First-principles data

In2CuIrMg4 (space group P-6m2)
functional: HSE06 hybrid DFT
density of states within about 0.2 eV of the Fermi level: 0.298 states/eV per atom

BaPd2Zn (space group R-3m)
functional: r2SCAN meta-GGA
density of states within about 0.2 eV of the Fermi level: 0.379 states/eV per atom
mean Fermi velocity: 6.689 10⁵ m/s
Drude plasma energy (mean over directions): 4.824 eV
Drude plasma energy (in the basal plane): 5.439 eV
resistivity times mean free path, ρλ (mean over directions): 16.37 10⁻¹⁶ Ω m²
resistivity times mean free path, ρλ (in the basal plane): 13.35 10⁻¹⁶ Ω m²

Sn7C (space group P-43m)
functional: TM
density of states within about 0.2 eV of the Fermi level: 0.330 states/eV per atom

CrMn2Ga (space group Fm-3m)
functional: DFT-LDA
remark: doubtful
density of states within about 0.2 eV of the Fermi level: 1.060 states/eV per atom
mean Fermi velocity: 2.455 10⁵ m/s
spin polarisation near the Fermi level: -40.11 %
largest spin moment on one atom: 3.181 μB

Au3SeF2 (space group Immm)
functional: HSE06 hybrid DFT
density of states within about 0.2 eV of the Fermi level: 0.156 states/eV per atom

TaN2F4 (space group P-1), under uniaxial strain of +3% in the [001] direction, other dimensions fixed
functional: MVS
density of states within about 0.2 eV of the Fermi level: 0.689 states/eV per atom

Al6CuRh (space group P4/mmm)
functional: rSCAN
density of states within about 0.2 eV of the Fermi level: 0.376 states/eV per atom

Cu2In4Ni (space group I4/mmm)
functional: HSE06 hybrid DFT
density of states within about 0.2 eV of the Fermi level: 0.235 states/eV per atom

Ba2Ru2RhAuB4 (space group C222)
functional: DFT (PBEsol)
density of states within about 0.2 eV of the Fermi level: 0.208 states/eV per atom
shear modulus (Hill average): 56.08 GPa
Young's modulus (Hill average): 141.2 GPa
Poisson's ratio (Hill average): 0.259
longitudinal speed of sound in a polycrystal: 4.690 km/s
transverse speed of sound in a polycrystal: 2.674 km/s

AlTi2N (space group R-3m)
functional: HSE06 hybrid DFT
density of states within about 0.2 eV of the Fermi level: 0.320 states/eV per atom
mean Fermi velocity: 4.178 10⁵ m/s

Ge3Si6C (space group R3m)
functional: vdW-DF
density of states within about 0.2 eV of the Fermi level: 0.047 states/eV per atom

CdYSi (space group P-62m)
functional: HSE06 hybrid DFT
density of states within about 0.2 eV of the Fermi level: 0.639 states/eV per atom

GaNiPdTi (space group F-43m)
functional: SCAN
density of states within about 0.2 eV of the Fermi level: 0.764 states/eV per atom
mean Fermi velocity: 3.090 10⁵ m/s

Al2Fe2La2C (space group C2/m), under biaxial strain of +1.6% in the (001) plane, other dimensions fixed
functional: DFT (PBEsol)
density of states within about 0.2 eV of the Fermi level: 0.752 states/eV per atom
energy relative to the unstrained cell: 5.474 meV/atom
mean in-plane stress, positive in tension: 2.930 GPa

W4AlGe (space group I422), on the lattice of Ta4AlGe
functional: HSE06 hybrid DFT
density of states within about 0.2 eV of the Fermi level: 0.583 states/eV per atom

W5Nb2 (space group R-3m)
functional: r2SCAN meta-GGA
density of states within about 0.2 eV of the Fermi level: 0.374 states/eV per atom